| compound | space group | case | theory | remark | ²⁷Al isotropic hyperfine coupling constant [MHz] | b(²⁷Al) = (A∥ − A_iso)/2 [MHz] |
|---|---|---|---|---|---|---|
| α-Al2O3 | R-3c | Ge on Al's site next to a vacancy of Al, charge -1, spin 1/2, about C1 symmetry, nucleus: Al with 6 O at 1.83 to 1.96 Å, 1.87 Å from the atom with the most spin | DD-PBE0 on HSE06 geometries | the isotropic part lacks core polarization | -24.7 | 1.31 |
| wurtzite aluminum nitride | - | N-on-Al antisite, charge +3, spin 1/2, about Cs symmetry, nucleus: Al with 4 N at 1.87 to 1.91 Å, 1.91 Å from the atom with the most spin | DD-PBE0 on HSE06 geometries | the isotropic part lacks core polarization | -24.8 | 1.48 |